DFT results

[r²SCAN+U] CuPO4 in Pnma, No. 62: D_calc = 3.40 g/cm³
[r²SCAN+rVV10] CdZnSnBiSbTe in P3m1, No. 156: D_calc = 6.29 g/cm³, energy above the lowest-energy combination of other phases = 59 meV/atom, cohesive energy = 2.53 eV/atom, Fermi-level density of states = 0.06 per eV per atom
[r2SCAN] Cu2VO5 (copper vanadium oxide) in P-3m1, No. 164: D_calc = 5.06 g/cm³, energy above the lowest-energy combination of other phases = 320 meV/atom, cohesive energy = 4.51 eV/atom, Fermi-level density of states = 0.39 per eV per atom
[r2SCAN] BaLa5Ga3 in P1: D_calc = 5.69 g/cm³, energy above the lowest-energy combination of other phases = 22 meV/atom, Fermi-level density of states = 0.76 per eV per atom
[r2SCAN] PbSb2Te4 in C2/m, no spin: D_calc = 6.18 g/cm³, cohesive energy = 2.64 eV/atom
[r2SCAN] Ba2HfIrO6 in Cmmm: D_calc = 8.80 g/cm³, energy above the lowest-energy combination of other phases = 258 meV/atom, cohesive energy = 5.96 eV/atom
[r²SCAN+rVV10] Ag4MnO3S in P1, No. 1: D_calc = 7.11 g/cm³, energy above the lowest-energy combination of other phases = 55 meV/atom, cohesive energy = 3.99 eV/atom, Fermi-level density of states = 0.13 per eV per atom
[r²SCAN+rVV10] NbCrP3 (niobium chromium phosphide) in C2/m, No. 12: D_calc = 5.15 g/cm³, energy above the lowest-energy combination of other phases = 130 meV/atom, cohesive energy = 4.82 eV/atom, Fermi-level density of states = 0.29 per eV per atom